Computed values

Calculations on the reaction MoCl5 → MoCl4* + Cl* at a full inhibitor layer of isopropanol (bound by iPrOH → C3H7O* + ½ H2; 5.0 per nm²) on bare TiN(100) surface (1.78 nm² cell, gas at 10 Pa) with transition-state theory on rev-vdW-DF2//r²SCAN+rVV10 (remark: not checked against measurements; each molecule is taken to wait as the bound ion; from a constrained structure, not a true saddle; the adsorbed precursor is ionized, so this holds only at about one per cell; with estimated vibrations) yield an Arrhenius activation energy of the reaction from the adsorbed state at 400 °C of 0.49 eV, a log10 of the rate constant from the adsorbed state in s⁻¹ at 400 °C of 7.1 and a base-10 logarithm of the per-site forward rate in s⁻¹ at 400 °C, assuming no reverse reaction of 4.1.